Ga4Ir4La3 [I-43m, No. 217] | r²SCAN | mass per unit volume 10.61 g/cm³ | ΔE vs. competing phases 25 meV atom⁻¹ | E_coh 5.51 eV atom⁻¹ | density of states at the Fermi level 0.61 per eV per atom
Sn2PS [R-3m, No. 166] | r²SCAN | mass per unit volume 5.50 g/cm³ | density of states at the Fermi level 0.418 per eV per atom
AlLi3As2 [Ibam, No. 72] | r2SCAN+rVV10 | mass per unit volume 3.11 g/cm³ | ΔE vs. competing phases -7 meV atom⁻¹ | E_coh 3.21 eV atom⁻¹ [experimental value: AlLi3As2 (orthorhombic, Ibca): density 3.048 g/cm³ (calculated from lattice parameters, X-ray)]
Pb6B10O21 [P-1, No. 2] | r²SCAN | mass per unit volume 6.09 g/cm³ | ΔE vs. competing phases 1 meV atom⁻¹ | E_coh 5.96 eV atom⁻¹
InMgCl3 [Pnma, No. 62] | r2SCAN+rVV10 | mass per unit volume 3.37 g/cm³ | ΔE vs. competing phases -2 meV atom⁻¹ | E_coh 3.42 eV atom⁻¹
ZnNH [Pca21, No. 29] | rev-vdW-DF2 | mass per unit volume 4.06 g/cm³
InCaBr3 [Cmcm, No. 63] | vdW-DF-cx | mass per unit volume 4.18 g/cm³ | ΔE vs. competing phases 0 meV atom⁻¹
SnClF [Pnma, No. 62] | r2SCAN+rVV10 | mass per unit volume 4.35 g/cm³ | ΔE vs. competing phases -5 meV atom⁻¹ | E_coh 3.74 eV atom⁻¹
fluorite-type LuH2 [Fm-3m, No. 225] | r²SCAN | mass per unit volume 9.45 g/cm³ | ΔE vs. competing phases -27 meV atom⁻¹ | E_coh 3.76 eV atom⁻¹ | density of states at the Fermi level 0.18 per eV per atom [experimental value: density 9.22 g/cm³ (fluorite)]
defect chalcopyrite In2ZnSe4 | r2SCAN+rVV10 | mass per unit volume 5.41 g/cm³ | ΔE vs. competing phases -19 meV atom⁻¹ | E_coh 3.28 eV atom⁻¹ [experimental value: density 5.44 g/cm³ (defect chalcopyrite)]
delafossite PdCoO2 [R-3m, No. 166] | r2SCAN+rVV10 | mass per unit volume 8.09 g/cm³ | ΔE vs. competing phases -88 meV atom⁻¹ | E_coh 4.90 eV atom⁻¹ | density of states at the Fermi level 0.12 per eV per atom
Li2AgFeF6 [R3] | r2SCAN+U | mass per unit volume 4.22 g/cm³
In2HfCl6 [Fm-3m] | r2SCAN+rVV10 | mass per unit volume 4.26 g/cm³ | ΔE vs. competing phases -52 meV atom⁻¹ | E_coh 3.91 eV atom⁻¹
LiAt [Fm-3m, No. 225] | r2SCAN+rVV10 | mass per unit volume 6.14 g/cm³ | ΔE vs. competing phases -801 meV atom⁻¹
Ca7H12Cl2 [P-6, No. 174] | r²SCAN | mass per unit volume 2.20 g/cm³ | ΔE vs. competing phases -6 meV atom⁻¹ | E_coh 3.14 eV atom⁻¹
Ca2NH [I41/amd, No. 141] | r2SCAN+D3 | mass per unit volume 2.56 g/cm³ | ΔE vs. competing phases 12 meV atom⁻¹
Ti5Na2O11 [C2/m, No. 12] | r²SCAN | mass per unit volume 3.56 g/cm³ | ΔE vs. competing phases 7 meV atom⁻¹ | E_coh 6.28 eV atom⁻¹
AlZnKAs2 [P3m1, No. 156] | r²SCAN | mass per unit volume 3.82 g/cm³ | E_coh 2.90 eV atom⁻¹
PtCaP [Pmc21, No. 26] | r2SCAN+rVV10 | mass per unit volume 7.55 g/cm³ | ΔE vs. competing phases -95 meV atom⁻¹ | E_coh 5.23 eV atom⁻¹ | density of states at the Fermi level 0.06 per eV per atom
Ti2PdBaO6 [Cmmm, No. 65] | r2SCAN+rVV10 | mass per unit volume 4.43 g/cm³ | E_coh 6.03 eV atom⁻¹
NaBe2F5 [C2/c] | r²SCAN | mass per unit volume 3.06 g/cm³ | ΔE vs. competing phases 88 meV atom⁻¹ | E_coh 4.94 eV atom⁻¹
TiLi3KSe4 [P-43m, No. 215] | r2SCAN+rVV10 | mass per unit volume 2.77 g/cm³ | ΔE vs. competing phases 31 meV atom⁻¹ | E_coh 3.77 eV atom⁻¹
AgNO3·H2O [C2] | r²SCAN | mass per unit volume 3.22 g/cm³ | ΔE vs. competing phases 35 meV atom⁻¹ | E_coh 3.51 eV atom⁻¹
ThCBr [C2/m] | r2SCAN+rVV10 | mass per unit volume 7.66 g/cm³ | ΔE vs. competing phases -86 meV atom⁻¹ | E_coh 6.44 eV atom⁻¹ | density of states at the Fermi level 0.38 per eV per atom
BaSrBe2Si2 [P-3m1] | r²SCAN | mass per unit volume 3.60 g/cm³ | ΔE vs. competing phases 90 meV atom⁻¹ | E_coh 3.74 eV atom⁻¹ | density of states at the Fermi level 0.30 per eV per atom
rutile CrO2 [P42/mnm, No. 136] | r2SCAN+U | mass per unit volume 4.90 g/cm³ | ΔE vs. competing phases -36 meV atom⁻¹ | density of states at the Fermi level 0.14 per eV per atom [experimental value: density 4.83 g/cm³ (rutile)]
BaCu3Te3 [P63/m] | r²SCAN | mass per unit volume 6.98 g/cm³ | ΔE vs. competing phases 105 meV atom⁻¹ | E_coh 3.49 eV atom⁻¹ | density of states at the Fermi level 0.45 per eV per atom
Cs4SnSiP4 [I222] | r²SCAN | mass per unit volume 3.75 g/cm³ | ΔE vs. competing phases 20 meV atom⁻¹ | E_coh 2.98 eV atom⁻¹
LiNaI2 [Pna21, No. 33] | r2SCAN+rVV10 | mass per unit volume 3.17 g/cm³ | ΔE vs. competing phases 57 meV atom⁻¹ | E_coh 2.78 eV atom⁻¹
Tl-1201 (CuSr2TlO5) [P4/mmm, No. 123] | r2SCAN+rVV10 | mass per unit volume 7.21 g/cm³ | ΔE vs. competing phases 21 meV atom⁻¹ | E_coh 4.61 eV atom⁻¹ | density of states at the Fermi level 0.32 per eV per atom
Be2GeO4 [R-3, No. 148] | r2SCAN+rVV10 | mass per unit volume 3.91 g/cm³ | ΔE vs. competing phases 4 meV atom⁻¹ | E_coh 5.86 eV atom⁻¹ [experimental value: density 3.868 g/cm³ (R-3)]
trigonal Bi2Mg3 | r²SCAN | mass per unit volume 5.84 g/cm³ | ΔE vs. competing phases 7 meV atom⁻¹ | E_coh 2.26 eV atom⁻¹ [experimental value: density 5.94 g/cm³ (hexagonal)]